First-principles data

Calculations on HfZr3S6 (No. 12) with SevenNet-l3i5 (machine-learned potential) yield a Hill shear modulus of 35.06 GPa, a Hill-averaged Young's modulus of 90.57 GPa, a polycrystalline Poisson's ratio ν (Hill average) of 0.292, a longitudinal wave velocity of the polycrystalline aggregate of 4.768 km/s, a S-wave velocity of the polycrystalline material of 2.586 km/s and a Debye temperature from elastic constants of 314.3 K. Calculations on BaInGaO4 (No. 74) with DFT-PBEsol yield a Hill shear modulus of 24.48 GPa, a Hill-averaged Young's modulus of 68.85 GPa, a polycrystalline Poisson's ratio ν (Hill average) of 0.407, a longitudinal wave velocity of the polycrystalline aggregate of 4.974 km/s, a S-wave velocity of the polycrystalline material of 1.974 km/s and a Debye temperature from elastic constants of 272.6 K. Calculations on Pd4Cu5 (No. 71) with PET-MAD-S 1.6 (machine-learned potential) yield a Hill shear modulus of 54.88 GPa, a Hill-averaged Young's modulus of 147.0 GPa, a polycrystalline Poisson's ratio ν (Hill average) of 0.339, a longitudinal wave velocity of the polycrystalline aggregate of 4.646 km/s, a S-wave velocity of the polycrystalline material of 2.293 km/s and a Debye temperature from elastic constants of 324.8 K. With PET-OMat-S+D3(BJ) (machine-learned potential), we obtain for ZrMoWO8 (No. 156) a Hill shear modulus of 11.71 GPa, a Hill-averaged Young's modulus of 31.49 GPa and a polycrystalline Poisson's ratio ν (Hill average) of 0.344. With PET-MAD-S 1.6 (machine-learned potential), we obtain for Al2SSe2 (No. 8) a Hill shear modulus of 22.15 GPa, a Hill-averaged Young's modulus of 54.32 GPa, a polycrystalline Poisson's ratio ν (Hill average) of 0.226, a longitudinal wave velocity of the polycrystalline aggregate of 4.334 km/s, a S-wave velocity of the polycrystalline material of 2.579 km/s and a Debye temperature from elastic constants of 293.4 K. With DFT-r2SCAN, we obtain for Hf4CoAg (No. 123) (remark: doubtful) a Hill shear modulus of 61.96 GPa, a Hill-averaged Young's modulus of 159.4 GPa, an elastic constant C11 of 227.0 GPa, an elastic constant C12 of 55.23 GPa, an elastic constant C13 of 98.83 GPa and an elastic constant C33 of 161.4 GPa. With PET-OMat-S (machine-learned potential), we obtain for ScNbCo2 (P4/mmm) a Hill shear modulus of 60.78 GPa, a Hill-averaged Young's modulus of 155.9 GPa, an elastic constant C11 of 195.3 GPa, an elastic constant C12 of 82.44 GPa, an elastic constant C13 of 78.15 GPa and an elastic constant C33 of 208.8 GPa. Calculations on SnZn3S4 (P-43m) with PET-OMat-S (machine-learned potential) (remark: doubtful: the cell is unstable against strain in DFT) yield a Hill shear modulus of 9.22 GPa, a Hill-averaged Young's modulus of 26.23 GPa, an elastic constant C11 of 73.07 GPa, an elastic constant C12 of 47.32 GPa, an elastic constant C44 of 7.36 GPa and a polycrystalline Poisson's ratio ν (Hill average) of 0.422. With DFT-HSE06, we obtain for GaAl3As3Bi (No. 160) a Hill shear modulus of 39.07 GPa, a Hill-averaged Young's modulus of 97.73 GPa, an elastic constant C11 of 123.6 GPa, an elastic constant C12 of 39.27 GPa, an elastic constant C13 of 32.82 GPa and an elastic constant C33 of 131.3 GPa. Calculations on Mg3MnSn2Br18 (P-1) with MACE-MPA-0 (machine-learned potential) yield a Hill shear modulus of 11.54 GPa, a Hill-averaged Young's modulus of 28.23 GPa, a highest Gamma-point phonon wavenumber of the calculated cell of 234.2 cm-1, a MgSnBr6–MgMnBr6 mixing energy (R-3 endmembers as reference) of 3.055 meV per atom, a polycrystalline Poisson's ratio ν (Hill average) of 0.223 and a longitudinal wave velocity of the polycrystalline aggregate of 2.768 km/s. With rVV10, we obtain for In7GaSe8 (No. 160) a Hill shear modulus of 14.19 GPa, a Hill-averaged Young's modulus of 36.50 GPa, an elastic constant C11 of 62.33 GPa, an elastic constant C12 of 20.50 GPa, an elastic constant C13 of 15.43 GPa and an elastic constant C33 of 38.09 GPa. Calculations on Li2BaAsP (Fmm2) with vdW-DF-cx yield a Hill shear modulus of 38.98 GPa, a Hill-averaged Young's modulus of 89.32 GPa, a polycrystalline Poisson's ratio ν (Hill average) of 0.146, a longitudinal wave velocity of the polycrystalline aggregate of 4.811 km/s, a S-wave velocity of the polycrystalline material of 3.098 km/s and a Debye temperature from elastic constants of 366.9 K.